Calculated properties

When thermal ALD of Rh on Rh(100) using Rh(C2H4)2(acac) and NH3 (doses: 10 Pa for 2 s then 100 Pa for 10 s, with 5 s purges, acac: acetylacetonate) is calculated with a mean-field microkinetic model on rev-vdW-DF2 (worse than guessing on published processes) (remark: this model missed its lab check; the model has no sink for the precursor's carbon, so any that stays limits growth; saturation is unsure, as dense layers rebuild the surface; no growth of Rh, with solid C favoured; that may be false, as this functional puts deposition too far uphill), the net number of Rh atoms deposited per unit area per cycle at 100 °C is 0.00 atoms/nm², the net number of Rh atoms deposited per unit area per cycle at 200 °C is 0.00 atoms/nm² and the net number of Rh atoms deposited per unit area per cycle at 300 °C is 0.00 atoms/nm².